Simulation summary

tetragonal La₂YGaN (P4/mmm) was studied in r2SCAN, where its bare conduction-electron plasma energy Ep equals 3.16 eV, its energy of the lowest plasmon mode equals 11.43 eV, its −ε′/ε″ (633 nm) equals 0.13, its solar absorptance of an opaque sample equals 47 %, its T_lum (film thickness 10 nm) equals 29 % and its hyperbolic bandwidth equals 0.00 eV.

Within r2SCAN, rhombohedral CuNi₂Co₃S₈ (R3m) is found to have a magnitude of CQ(Co) of 28.9 MHz and a max. NQR freq. (Co) of 6.17 MHz.

cubic NbCoSn (F-43m) was studied in HSE06, where its theoretical minimum direct band gap equals 1.69 eV, its theoretical band gap including spin-orbit coupling equals 1.41 eV and its theoretical minimum direct band gap with spin-orbit coupling equals 1.53 eV.

La2Ir3ZnAl4 (P-4m2) was studied in r2SCAN, where its bare conduction-electron plasma energy Ep equals 4.11 eV, its smallest principal value of unscreened ħω_p equals 3.07 eV, its energy of the lowest plasmon mode equals 14.58 eV, its −ε′/ε″ (633 nm) equals 0.14, its solar absorptance of an opaque sample equals 39 % and its T_lum (film thickness 10 nm) equals 25 %.